First-principles data

With PET-MAD-S 1.6 (machine-learned potential), we obtain for L12 VRh3 (3 1 1) (slab thickness = 4.5 Å) a surface energy of 2.68 J/m².
Calculations on the (10-10) surface of Ag2V3S6Te (P-62m) (9.4 Å film) with SevenNet-0 (machine-learned potential) yield a surface energy of 0.65 J/m².
Calculations on monoclinic La5Ga2 (1 0 0) (C2/c) (slab thickness = 8.0 Å) with r2SCAN yield a surface energy of 0.83 J/m².
With LDA, we obtain for tetragonal Y5IrZn4 (1 1 0) (P4/mmm) (slab thickness = 7.4 Å) (remark: doubtful: it includes the strain energy of another functional's geometry) a surface energy of 1.48 J/m².